Computed values

## gaseous Rh(CO), name: carbonylrhodium
binary-encounter-Bethe (BEB) theory on Hartree-Fock orbitals with an ωB97M-V threshold results
remark: not checked against measurements; Hartree-Fock's electronic state may differ from DFT's
total electron-impact ionization cross section at 50 eV: 8.04 Å²
total electron-impact ionization cross section at 70 eV: 8.60 Å²
total electron-impact ionization cross section at 100 eV: 8.59 Å²
total electron-impact ionization cross section at 200 eV: 7.20 Å²
total electron-impact ionization cross section at 500 eV: 4.44 Å²
total electron-impact ionization cross section at 1000 eV: 2.75 Å²

## gaseous ZrCl2I, name: dichloroiodozirconium
binary-encounter-Bethe (BEB) theory on Hartree-Fock orbitals with an ωB97M-V threshold results
remark: not checked against measurements; Hartree-Fock's electronic state may differ from DFT's
total electron-impact ionization cross section at 50 eV: 14.8 Å²
total electron-impact ionization cross section at 70 eV: 15.1 Å²
total electron-impact ionization cross section at 100 eV: 14.3 Å²
total electron-impact ionization cross section at 200 eV: 10.8 Å²
total electron-impact ionization cross section at 500 eV: 6.14 Å²
total electron-impact ionization cross section at 1000 eV: 3.67 Å²

## gaseous LuH, name: lutetium monohydride
binary-encounter-Bethe (BEB) theory on Hartree-Fock orbitals with an ωB97M-V threshold results
remark: not checked against measurements; Hartree-Fock's electronic state may differ from DFT's
total electron-impact ionization cross section at 50 eV: 6.15 Å²
total electron-impact ionization cross section at 70 eV: 5.99 Å²
total electron-impact ionization cross section at 100 eV: 5.54 Å²
total electron-impact ionization cross section at 200 eV: 4.31 Å²
total electron-impact ionization cross section at 500 eV: 2.74 Å²
total electron-impact ionization cross section at 1000 eV: 1.82 Å²

## gaseous YS, name: yttrium monosulfide
binary-encounter-Bethe (BEB) theory on Hartree-Fock orbitals with an ωB97M-V threshold results
remark: not checked against measurements; Hartree-Fock's electronic state may differ from DFT's
total electron-impact ionization cross section at 50 eV: 11.3 Å²
total electron-impact ionization cross section at 70 eV: 10.8 Å²
total electron-impact ionization cross section at 100 eV: 9.68 Å²
total electron-impact ionization cross section at 200 eV: 6.94 Å²
total electron-impact ionization cross section at 500 eV: 3.79 Å²
total electron-impact ionization cross section at 1000 eV: 2.24 Å²

## gaseous HfCl(OH)2, name: chlorodihydroxohafnium
binary-encounter-Bethe (BEB) theory on Hartree-Fock orbitals with an ωB97M-V threshold results
remark: not checked against measurements; Hartree-Fock's electronic state may differ from DFT's
total electron-impact ionization cross section at 50 eV: 10.2 Å²
total electron-impact ionization cross section at 70 eV: 10.9 Å²
total electron-impact ionization cross section at 100 eV: 10.7 Å²
total electron-impact ionization cross section at 200 eV: 8.66 Å²
total electron-impact ionization cross section at 500 eV: 5.20 Å²
total electron-impact ionization cross section at 1000 eV: 3.18 Å²

## gaseous CBr2I, name: dibromoiodomethyl radical
binary-encounter-Bethe (BEB) theory on Hartree-Fock orbitals with an ωB97M-V threshold results
remark: not checked against measurements
total electron-impact ionization cross section at 50 eV: 14.2 Å²
total electron-impact ionization cross section at 70 eV: 14.4 Å²
total electron-impact ionization cross section at 100 eV: 13.4 Å²
total electron-impact ionization cross section at 200 eV: 10.0 Å²
total electron-impact ionization cross section at 500 eV: 5.59 Å²
total electron-impact ionization cross section at 1000 eV: 3.32 Å²

## gaseous Rh(dmae), name: (2-dimethylaminoethoxo)rhodium
binary-encounter-Bethe (BEB) theory on Hartree-Fock orbitals with an ωB97M-V threshold results
remark: not checked against measurements; Hartree-Fock's electronic state may differ from DFT's; a ground state's spin is unsure; spin-contaminated
total electron-impact ionization cross section at 50 eV: 19.3 Å²
total electron-impact ionization cross section at 70 eV: 20.7 Å²
total electron-impact ionization cross section at 100 eV: 20.5 Å²
total electron-impact ionization cross section at 200 eV: 16.7 Å²
total electron-impact ionization cross section at 500 eV: 10.1 Å²
total electron-impact ionization cross section at 1000 eV: 6.16 Å²

## gaseous YBr, name: yttrium monobromide
binary-encounter-Bethe (BEB) theory on Hartree-Fock orbitals with an ωB97M-V threshold results
remark: not checked against measurements; Hartree-Fock's electronic state may differ from DFT's
total electron-impact ionization cross section at 50 eV: 10.3 Å²
total electron-impact ionization cross section at 70 eV: 9.89 Å²
total electron-impact ionization cross section at 100 eV: 8.95 Å²
total electron-impact ionization cross section at 200 eV: 6.48 Å²
total electron-impact ionization cross section at 500 eV: 3.58 Å²
total electron-impact ionization cross section at 1000 eV: 2.12 Å²

## gaseous InMe2(Me-amd), name: (N,N'-dimethylacetamidinato)dimethylindium
binary-encounter-Bethe (BEB) theory on Hartree-Fock orbitals with an ωB97M-V threshold results
remark: not checked against measurements
total electron-impact ionization cross section at 50 eV: 22.6 Å²
total electron-impact ionization cross section at 70 eV: 24.1 Å²
total electron-impact ionization cross section at 100 eV: 23.7 Å²
total electron-impact ionization cross section at 200 eV: 19.1 Å²
total electron-impact ionization cross section at 500 eV: 11.4 Å²
total electron-impact ionization cross section at 1000 eV: 6.97 Å²

## gaseous Cu(PF3), name: (trifluorophosphine)copper
binary-encounter-Bethe (BEB) theory on Hartree-Fock orbitals with an ωB97M-V threshold results
remark: not checked against measurements; Hartree-Fock's electronic state may differ from DFT's
total electron-impact ionization cross section at 50 eV: 7.02 Å²
total electron-impact ionization cross section at 70 eV: 7.88 Å²
total electron-impact ionization cross section at 100 eV: 8.24 Å²
total electron-impact ionization cross section at 200 eV: 7.58 Å²
total electron-impact ionization cross section at 500 eV: 5.22 Å²
total electron-impact ionization cross section at 1000 eV: 3.42 Å²

## gaseous ZrF(NMe2), name: (dimethylamido)fluorozirconium
binary-encounter-Bethe (BEB) theory on Hartree-Fock orbitals with an ωB97M-V threshold results
remark: not checked against measurements; Hartree-Fock's electronic state may differ from DFT's; a ground state's spin is unsure
total electron-impact ionization cross section at 50 eV: 12.6 Å²
total electron-impact ionization cross section at 70 eV: 13.3 Å²
total electron-impact ionization cross section at 100 eV: 13.1 Å²
total electron-impact ionization cross section at 200 eV: 10.5 Å²
total electron-impact ionization cross section at 500 eV: 6.30 Å²
total electron-impact ionization cross section at 1000 eV: 3.85 Å²

## gaseous Ru(NH2), name: amidoruthenium
binary-encounter-Bethe (BEB) theory on Hartree-Fock orbitals with an ωB97M-V threshold results
remark: not checked against measurements; Hartree-Fock's electronic state may differ from DFT's
total electron-impact ionization cross section at 50 eV: 9.45 Å²
total electron-impact ionization cross section at 70 eV: 9.76 Å²
total electron-impact ionization cross section at 100 eV: 9.44 Å²
total electron-impact ionization cross section at 200 eV: 7.56 Å²
total electron-impact ionization cross section at 500 eV: 4.50 Å²
total electron-impact ionization cross section at 1000 eV: 2.75 Å²

## gaseous GaMe(OH2), name: aqua(methyl)gallium
binary-encounter-Bethe (BEB) theory on Hartree-Fock orbitals with an ωB97M-V threshold results
remark: not checked against measurements
total electron-impact ionization cross section at 50 eV: 8.85 Å²
total electron-impact ionization cross section at 70 eV: 9.21 Å²
total electron-impact ionization cross section at 100 eV: 8.89 Å²
total electron-impact ionization cross section at 200 eV: 7.13 Å²
total electron-impact ionization cross section at 500 eV: 4.37 Å²
total electron-impact ionization cross section at 1000 eV: 2.73 Å²

## gaseous Co(CO)2(NO)(NCMe), name: (acetonitrile)dicarbonyl(nitrosyl)cobalt
binary-encounter-Bethe (BEB) theory on Hartree-Fock orbitals with an ωB97M-V threshold results
remark: not checked against measurements; its ionization threshold is unsure; Hartree-Fock's electronic state may differ from DFT's; spin-contaminated
total electron-impact ionization cross section at 50 eV: 13.3 Å²
total electron-impact ionization cross section at 70 eV: 15.1 Å²
total electron-impact ionization cross section at 100 eV: 15.8 Å²
total electron-impact ionization cross section at 200 eV: 13.9 Å²
total electron-impact ionization cross section at 500 eV: 8.98 Å²
total electron-impact ionization cross section at 1000 eV: 5.67 Å²

## gaseous In(tBu)3, name: tris(tert-butyl)indium
binary-encounter-Bethe (BEB) theory on Hartree-Fock orbitals with an ωB97M-V threshold results
remark: not checked against measurements
total electron-impact ionization cross section at 50 eV: 34.6 Å²
total electron-impact ionization cross section at 70 eV: 36.8 Å²
total electron-impact ionization cross section at 100 eV: 35.8 Å²
total electron-impact ionization cross section at 200 eV: 28.4 Å²
total electron-impact ionization cross section at 500 eV: 16.7 Å²
total electron-impact ionization cross section at 1000 eV: 10.2 Å²

## gaseous Zr(NH2), name: amidozirconium
binary-encounter-Bethe (BEB) theory on Hartree-Fock orbitals with an ωB97M-V threshold results
remark: not checked against measurements; Hartree-Fock's electronic state may differ from DFT's; a ground state's spin is unsure
total electron-impact ionization cross section at 50 eV: 9.00 Å²
total electron-impact ionization cross section at 70 eV: 8.80 Å²
total electron-impact ionization cross section at 100 eV: 8.14 Å²
total electron-impact ionization cross section at 200 eV: 6.12 Å²
total electron-impact ionization cross section at 500 eV: 3.48 Å²
total electron-impact ionization cross section at 1000 eV: 2.09 Å²

## gaseous GaMe, name: methylgallium
binary-encounter-Bethe (BEB) theory on Hartree-Fock orbitals with an ωB97M-V threshold results
remark: not checked against measurements
total electron-impact ionization cross section at 50 eV: 6.62 Å²
total electron-impact ionization cross section at 70 eV: 6.76 Å²
total electron-impact ionization cross section at 100 eV: 6.42 Å²
total electron-impact ionization cross section at 200 eV: 5.05 Å²
total electron-impact ionization cross section at 500 eV: 3.08 Å²
total electron-impact ionization cross section at 1000 eV: 1.93 Å²

## gaseous RhCp(CO)(N2), name: carbonyl(cyclopentadienyl)(dinitrogen)rhodium
binary-encounter-Bethe (BEB) theory on Hartree-Fock orbitals with an ωB97M-V threshold results
remark: not checked against measurements; Hartree-Fock's electronic state may differ from DFT's
total electron-impact ionization cross section at 50 eV: 19.2 Å²
total electron-impact ionization cross section at 70 eV: 20.8 Å²
total electron-impact ionization cross section at 100 eV: 20.7 Å²
total electron-impact ionization cross section at 200 eV: 17.1 Å²
total electron-impact ionization cross section at 500 eV: 10.4 Å²
total electron-impact ionization cross section at 1000 eV: 6.37 Å²

## gaseous AlMe(nPr), name: methyl(propyl)aluminium
binary-encounter-Bethe (BEB) theory on Hartree-Fock orbitals with an ωB97M-V threshold results
remark: not checked against measurements
total electron-impact ionization cross section at 50 eV: 14.4 Å²
total electron-impact ionization cross section at 70 eV: 14.9 Å²
total electron-impact ionization cross section at 100 eV: 14.1 Å²
total electron-impact ionization cross section at 200 eV: 10.8 Å²
total electron-impact ionization cross section at 500 eV: 6.18 Å²
total electron-impact ionization cross section at 1000 eV: 3.71 Å²

## gaseous In(C5Me5)Me2, name: dimethyl(pentamethylcyclopentadienyl)indium
binary-encounter-Bethe (BEB) theory on Hartree-Fock orbitals with an ωB97M-V threshold results
remark: not checked against measurements
total electron-impact ionization cross section at 50 eV: 33.0 Å²
total electron-impact ionization cross section at 70 eV: 34.8 Å²
total electron-impact ionization cross section at 100 eV: 33.7 Å²
total electron-impact ionization cross section at 200 eV: 26.7 Å²
total electron-impact ionization cross section at 500 eV: 15.7 Å²
total electron-impact ionization cross section at 1000 eV: 9.56 Å²

## gaseous Rh(N2), name: (dinitrogen)rhodium
binary-encounter-Bethe (BEB) theory on Hartree-Fock orbitals with an ωB97M-V threshold results
remark: not checked against measurements; Hartree-Fock's electronic state may differ from DFT's
total electron-impact ionization cross section at 50 eV: 7.62 Å²
total electron-impact ionization cross section at 70 eV: 8.07 Å²
total electron-impact ionization cross section at 100 eV: 8.00 Å²
total electron-impact ionization cross section at 200 eV: 6.66 Å²
total electron-impact ionization cross section at 500 eV: 4.10 Å²
total electron-impact ionization cross section at 1000 eV: 2.54 Å²

## gaseous Ir(MeCp)2, name: bis(methylcyclopentadienyl)iridium
binary-encounter-Bethe (BEB) theory on Hartree-Fock orbitals with an ωB97M-V threshold results
remark: not checked against measurements; Hartree-Fock's electronic state may differ from DFT's
total electron-impact ionization cross section at 50 eV: 32.5 Å²
total electron-impact ionization cross section at 70 eV: 34.1 Å²
total electron-impact ionization cross section at 100 eV: 33.0 Å²
total electron-impact ionization cross section at 200 eV: 26.1 Å²
total electron-impact ionization cross section at 500 eV: 15.3 Å²
total electron-impact ionization cross section at 1000 eV: 9.28 Å²

## gaseous Cu(allyl)2, name: bis(allyl)copper
binary-encounter-Bethe (BEB) theory on Hartree-Fock orbitals with an ωB97M-V threshold results
remark: not checked against measurements; its ionization threshold is unsure; Hartree-Fock's electronic state may differ from DFT's
total electron-impact ionization cross section at 50 eV: 16.1 Å²
total electron-impact ionization cross section at 70 eV: 17.2 Å²
total electron-impact ionization cross section at 100 eV: 17.0 Å²
total electron-impact ionization cross section at 200 eV: 13.9 Å²
total electron-impact ionization cross section at 500 eV: 8.54 Å²
total electron-impact ionization cross section at 1000 eV: 5.31 Å²

## gaseous FeBr, name: iron monobromide
binary-encounter-Bethe (BEB) theory on Hartree-Fock orbitals with an ωB97M-V threshold results
remark: not checked against measurements; Hartree-Fock's electronic state may differ from DFT's; a ground state's spin is unsure
total electron-impact ionization cross section at 50 eV: 7.94 Å²
total electron-impact ionization cross section at 70 eV: 7.92 Å²
total electron-impact ionization cross section at 100 eV: 7.42 Å²
total electron-impact ionization cross section at 200 eV: 5.75 Å²
total electron-impact ionization cross section at 500 eV: 3.42 Å²
total electron-impact ionization cross section at 1000 eV: 2.11 Å²